Calculated properties

hydroxylated wurtzite ZnO(0001) surface with 5.6 OH per nm² in bridge sites, surface O atom (bonded to H and Zn, and to Zn of the adsorbate; 0.6 Å above the adsorbate-free surface's top heavy atom) beside the adsorbed product of the step O-H* + ZnEt2 → O-ZnEt* + C2H6, coverage 0.92 per nm² by r²SCAN ΔSCF on r²SCAN+rVV10 geometries (remark: its lab check passed, but had no case like this; the slab has an unscreened polarization field; the product may have lower forms) → final-state relaxation term in BE(O 1s) − BE(substrate O 1s) 1.15 eV